## monoclinic TiNaRbO3 (C2/c)
r2SCAN+rVV10 results
crystallographic density Dx: 3.86 g/cm3
energy relative to the most stable decomposition products: -20 meV atom⁻¹
crystal binding energy relative to isolated atoms: 5.28 eV per atom

## tetragonal AgMnAs (P4/nmm)
r2SCAN results
crystallographic density Dx: 6.84 g/cm3
crystal binding energy relative to isolated atoms: 3.21 eV per atom

## Heusler PbPd2Lu
r2SCAN results
crystallographic density Dx: 12.78 g/cm3
energy relative to the most stable decomposition products: 13 meV atom⁻¹
crystal binding energy relative to isolated atoms: 4.56 eV per atom
DOS(EF): 0.41 per eV per atom

## orthorhombic HfSiTe4 (Cmc21)
r2SCAN+rVV10 results
crystallographic density Dx: 6.84 g/cm3
energy relative to the most stable decomposition products: 30 meV atom⁻¹
crystal binding energy relative to isolated atoms: 4.09 eV per atom